DFT results

Bi1 C2 Sn1 Y4 (space group P-6m2) was studied in DFT-r2SCAN, where its spectral width of the hyperbolic regime equals 0.26 eV and its mean imaginary dielectric constant ε₂ due to interband transitions at wavelengths of 800 to 2500 nm equals 17.
Bi1 Ca1 In1 Sn1 (space group Pmmm) was studied in r2SCAN+rVV10, where its spectral width of the hyperbolic regime equals 0.00 eV and its mean imaginary dielectric constant ε₂ due to interband transitions at wavelengths of 800 to 2500 nm equals 45.
C2 Ge1 Sb1 V4 (space group P-6m2) was studied in DFT-r2SCAN, where its spectral width of the hyperbolic regime equals 0.00 eV and its mean imaginary dielectric constant ε₂ due to interband transitions at wavelengths of 800 to 2500 nm equals 49.
Within DFT-r2SCAN, Ti4Mo5 (space group C2/m) is found to have a spectral width of the hyperbolic regime of 0.00 eV and a mean imaginary dielectric constant ε₂ due to interband transitions at wavelengths of 800 to 2500 nm of 54.
Within DFT-r2SCAN, VNi4Zn3 (space group P4/mmm) is found to have a spectral width of the hyperbolic regime of 0.00 eV and a mean imaginary dielectric constant ε₂ due to interband transitions at wavelengths of 800 to 2500 nm of 42.
Within DFT-r2SCAN, P1 Sb3 Zr5 (space group P63/mcm) is found to have a spectral width of the hyperbolic regime of 0.00 eV and a mean imaginary dielectric constant ε₂ due to interband transitions at wavelengths of 800 to 2500 nm of 38.
Bi2 In5 Sn1 (space group Pbam) was studied in r2SCAN+rVV10, where its spectral width of the hyperbolic regime equals 0.00 eV and its mean imaginary dielectric constant ε₂ due to interband transitions at wavelengths of 800 to 2500 nm equals 86.
Within DFT-r2SCAN, Co1 Cu1 Y2 (space group Amm2) is found to have a spectral width of the hyperbolic regime of 0.00 eV and a mean imaginary dielectric constant ε₂ due to interband transitions at wavelengths of 800 to 2500 nm of 35.
ScHfRhZn (space group P4mm) was studied in DFT-r2SCAN, where its spectral width of the hyperbolic regime equals 0.00 eV and its mean imaginary dielectric constant ε₂ due to interband transitions at wavelengths of 800 to 2500 nm equals 22.
Within DFT-r2SCAN, Ag1 Ba4 In2 (space group I4/mmm) is found to have a spectral width of the hyperbolic regime of 0.00 eV and a mean imaginary dielectric constant ε₂ due to interband transitions at wavelengths of 800 to 2500 nm of 25.
Al1 Ca2 Ge4 Pt3 (space group P-4m2) was studied in DFT-r2SCAN, where its spectral width of the hyperbolic regime equals 0.00 eV and its mean imaginary dielectric constant ε₂ due to interband transitions at wavelengths of 800 to 2500 nm equals 30.
Within r2SCAN+rVV10, La3 P2 Te1 (space group Immm) is found to have a spectral width of the hyperbolic regime of 0.00 eV and a mean imaginary dielectric constant ε₂ due to interband transitions at wavelengths of 800 to 2500 nm of 0.54.